Computed values

With Boltzmann equation in r2SCAN+U, we obtain for wakefieldite (yttrium vanadate) (temperature: 300) a κ_l,avg at room temperature from r²SCAN+U of 9.32 W/m·K, a lowest directional κ_L at room temperature (r2SCAN+U, phonon BTE) of 8.20 W/m·K, a r2SCAN+U Boltzmann-transport phonon thermal conductivity anisotropy factor (highest/lowest direction) at room temperature of 1.41, a r2SCAN+U BTE mode-averaged phonon linewidth normalized by frequency at room temperature of 1.90 % and an off-diagonal share of the phonon thermal conductivity at room temperature in an r2SCAN+U BTE calculation of 5.00 %. Experiment gives it a thermal conductivity of 7 W/(m K) (single crystal, along a, undoped, approximate literature average). Calculations on monoclinic Cu2MgP2O8 (P21/c) (temperature: 300) with Boltzmann equation in r2SCAN+U (remark: without scattering by spins) yield a κ_l,avg at room temperature from r²SCAN+U of 2.30 W/m·K, a lowest directional κ_L at room temperature (r2SCAN+U, phonon BTE) of 1.96 W/m·K and a r2SCAN+U Boltzmann-transport phonon thermal conductivity anisotropy factor (highest/lowest direction) at room temperature of 1.38. Calculations on Ruddlesden-Popper MnSr2O4 (temperature: 300) with Boltzmann equation in r2SCAN+U (remark: without scattering by spins) yield a κ_l,avg at room temperature from r²SCAN+U of 10.45 W/m·K, a lowest directional κ_L at room temperature (r2SCAN+U, phonon BTE) of 7.72 W/m·K and a r2SCAN+U Boltzmann-transport phonon thermal conductivity anisotropy factor (highest/lowest direction) at room temperature of 1.53. Calculations on monoclinic Ni2Gd2O5 (Cc) (temperature: 300) with Boltzmann equation in r2SCAN+U (remark: without scattering by spins) yield a κ_l,avg at room temperature from r²SCAN+U of 4.35 W/m·K, a lowest directional κ_L at room temperature (r2SCAN+U, phonon BTE) of 4.16 W/m·K and a r2SCAN+U Boltzmann-transport phonon thermal conductivity anisotropy factor (highest/lowest direction) at room temperature of 1.13.